tetragonal Ti₄CoAg (#123) was studied in r²SCAN+rVV10, where its net magnetization equals 0.09 μB/atom.

orthorhombic Sc₂Mn₂Ni₃Ru (#69) was studied in DFT-LDA, where its net magnetization equals 1.04 μB/atom.